Calculated properties

zincblende beryllium monoxide, (110) facet, film thickness 8.1 Å by HISS -> ionization potential (IP) 9.12 eV
Sc3Zn4Si2 [P-62m], (10-10) facet, film thickness 22.2 Å by HISS -> calculated band gap 0.00 eV
Pt3Sn2 [Pnma], (110) facet, film thickness 8.9 Å by N12 (remark: doubtful: it includes the strain energy of another functional's geometry) -> specific surface energy 1.16 J/m^2
VNbO4 [Cmm2], (100) surface, 13.1 Å film by PBEsol -> net spin moment 0.27 μB per atom
TaNb3As2P2 [P1], substitutional Mo impurity at the Nb site (next to 2 As and 4 P), 1 out of 9 by SCAN (remark: doubtful: it includes the strain energy of another functional's geometry) -> energy of substitution 1.02 eV
Sc2CuSe4 [I4_1/amd] by LDA -> density of states within about 0.4 eV of the Fermi energy 0.469 states/eV per atom
LaCu2F6 [C2/m], (110) facet, film thickness 3.7 Å by PBEsol -> CBM depth below vacuum 5.06 eV
FeCo5Pd2 [P3m1] by r2SCAN -> wavenumber of the lowest-lying optical phonon at the Brillouin zone centre (negative if imaginary) -60.14 cm^-1